DFT results

| formula | case | method | remark | mean anion travel with respect to the cation sublattice [Å] | Z* of an anion averaged over its travel [e] |
|---|---|---|---|---|---|
| polar orthorhombic (Pca21) ZrO2 with La on 6.25% of the cation sites and H on 3.12% of the anion sites | stress-free, one quasi-random Zr30La2O62H2 cell, uniform polarization reversal with the polar and spacer layers swapping roles | r2SCAN+rVV10 | - | 0.553 | -1.93 |
| Hf₀.₅Zr₀.₅O₂ (Pca2₁) doped with Sn at 6.25% of the cation sublattice | (111) film with ε_xx = ε_yy = +2% in the film plane, one Hf₁₅Zr₁₅Sn₂O₆₄ SQS supercell, homogeneous reversal, former spacer layers carrying the polarization afterwards and former polar layers acting as spacers | r2SCAN+rVV10 | - | 0.495 | -1.92 |
| wurtzite GaN with 8.33% Mg and 8.33% Ge on the cation sublattice | zero stress, single Ga₄₀Mg₄Ge₄N₄₈ SQS, homogeneous polarization switching via the nonpolar h-BN-like phase | r2SCAN+rVV10 | - | 1.272 | -2.98 |
| wurtzite AlN with 16.7% Zn and 16.7% Ti on the cation sublattice | (0001) layer under equibiaxial strain of -2%, one Al₃₂Zn₈Ti₈N₄₈ special quasi-random cell, domain-wall-free polarity inversion through the h-BN-like layered structure | r2SCAN+rVV10 | - | 1.264 | -2.91 |
| polar orthorhombic (Pca21) Hf0.5Zr0.5O2 with La on 6.25% of the cation sites and Ta on 6.25% of the cation sites | (001) film at 0% biaxial strain, one quasi-random Hf14Zr14La2Ta2O64 cell, uniform polarization reversal with oxygen crossing the cation planes, through Pbcm | r2SCAN+rVV10 | - | 0.719 | -2.03 |
| polar orthorhombic (Pca21) ZrO2 with uncompensated vacancies on 3.12% of the O sites | (111) film at -2% biaxial strain, Zr32O62 cell, uniform polarization reversal with the polar and spacer layers swapping roles | r2SCAN+rVV10 | - | 0.621 | -2.05 |
| wurtzite Al0.75Sc0.25N with Ca on 2.08% of the cation sites and O on 2.08% of the anion sites | stress-free, one quasi-random Al35Sc12CaN47O cell, uniform polarization reversal through the layered hexagonal structure | r2SCAN+rVV10 | - | 1.096 | -2.97 |
| wurtzite AlN with 25% Mg and 12.5% Ta on the cation sublattice | (0001) layer under equibiaxial strain of -3%, one Al₃₀Mg₁₂Ta₆N₄₈ special quasi-random cell, domain-wall-free polarity inversion through the h-BN-like layered structure | r2SCAN+rVV10 | - | 1.293 | -2.92 |
| polar Pca2₁ orthorhombic Hf₀.₅Zr₀.₅O₂ | biaxially strained (0%) (101) film, single Hf₁₆Zr₁₆O₆₄ SQS, coherent polarization reversal through the tetragonal structure | r2SCAN+rVV10 | - | 0.575 | -1.96 |
| wurtzite GaN with 8.33% Zn and 8.33% Ge on the cation sublattice | zero stress, single Ga₄₀Zn₄Ge₄N₄₈ SQS, homogeneous polarization switching via the nonpolar h-BN-like phase | r2SCAN+rVV10 | - | 1.277 | -2.98 |
| wurtzite AlN with 25% Be and 25% Si on the cation sublattice | zero stress, single Al₂₄Be₁₂Si₁₂N₄₈ SQS, homogeneous polarization switching via the nonpolar h-BN-like phase | r2SCAN+rVV10 | - | 1.167 | -2.96 |
| wurtzite AlN with 16.7% Zn and 16.7% Zr on the cation sublattice | (0001) layer under equibiaxial strain of -2%, one Al₃₂Zn₈Zr₈N₄₈ special quasi-random cell, domain-wall-free polarity inversion through the h-BN-like layered structure | r2SCAN+rVV10 | - | 1.242 | -2.91 |
| HfO₂:Sc (Pca2₁, 6.25% cation-site substitution, 1.56% of O sites vacant for charge balance) | (111)-oriented film at +2% epitaxial strain, biaxial, one Hf₃₀Sc₂O₆₃ special quasirandom structure, uniform switching through the Pbcm phase, oxygen ions passing through the cation planes | r2SCAN+rVV10 | - | 0.747 | -2.03 |
| cation-deficient wurtzite AlN with 2.08% of cation sites vacant to compensate Si on 6.25% of cation sites | (0001) layer under equibiaxial strain of -1%, one Al₄₄Si₃N₄₈ special quasi-random cell, domain-wall-free polarity inversion through the h-BN-like layered structure | r2SCAN+rVV10 | - | 1.213 | -2.95 |
| Hf₀.₅Zr₀.₅O₂ (polar orthorhombic, No. 29) doped with Ga and P on 3.12% and 3.12% of the cation sites respectively | stress-free, one Hf₁₅Zr₁₅GaPO₆₄ SQS, homogeneous ferroelectric reversal along the tetragonal-mediated path | r2SCAN+rVV10 | the tetragonal structure is distorted | 0.481 | -1.94 |
| ZrO₂:Lu (Pca2₁, 6.25% cation-site substitution, 1.56% of O sites vacant for charge balance) | (111) film with ε_xx = ε_yy = 0% in the film plane, one Zr₃₀Lu₂O₆₃ SQS supercell, homogeneous reversal, former spacer layers carrying the polarization afterwards and former polar layers acting as spacers | r2SCAN+rVV10 | - | 0.534 | -1.97 |
| polar orthorhombic (Pca21) Hf0.5Zr0.5O2 with Sr on 3.12% of the cation sites and compensating vacancies on 1.56% of the O sites | (001) film at -1% biaxial strain, one quasi-random Zr16Hf15SrO63 cell, uniform polarization reversal through the tetragonal structure | r2SCAN+rVV10 | - | 0.541 | -2.01 |
| Hf₀.₅Zr₀.₅O₂:Lu (Pca2₁, 6.25% cation-site substitution, 1.56% of O sites vacant for charge balance) | (111) film with ε_xx = ε_yy = 0% in the film plane, one Hf₁₅Zr₁₅Lu₂O₆₃ SQS supercell, homogeneous reversal, former spacer layers carrying the polarization afterwards and former polar layers acting as spacers | r2SCAN+rVV10 | - | 0.539 | -1.96 |
| wurtzite ZnO with Li on 25% of the cation sites and Al on 25% of the cation sites | stress-free, one quasi-random Zn24Li12Al12O48 cell, uniform polarization reversal through the layered hexagonal structure | r2SCAN+rVV10 | - | 1.175 | -1.98 |
| HfO₂ (polar orthorhombic, No. 29) doped with Ba and Ta on 6.25% and 12.5% of the cation sites respectively | fully relaxed, one Hf₂₆Ta₄Ba₂O₆₄ SQS, uniform shift-across (SA) switching path through Pbcm, O passing through the cation planes | r2SCAN+rVV10 | - | 0.657 | -2.08 |